Crystal & Symmetry & Theory & K_0 [GPa] \\
\hline
MgZr2NbO3N3 & R3, No. 146 & r²SCAN & 185 \\
Nb4CrMn2Be6 & R-3m, No. 166 & r²SCAN & 136 \\